Q: What does hybrid DFT (HSE06) give for the La-vacancy pair (La_Hf–Vac_O) in polar orthorhombic HfO₂ [Pca2₁] (charge 0, spin 1/2, on the O site with 3 Hf at a mean 2.10 Å, about C1 symmetry, nucleus: Hf with 6 O at 2.03 to 2.21 Å, 3.57 Å from the atom with the most spin) (remark: hardly checked against measurements for such a metal; the electron may be partly the host's own; the orbital term is left out, and may be large; the isotropic part lacks core polarization)?
A: The ¹⁷⁷Hf Fermi contact hyperfine interaction is 72.0 MHz and the axial part (A∥ − A_iso)/2 of the ¹⁷⁷Hf hyperfine tensor is 9.54 MHz.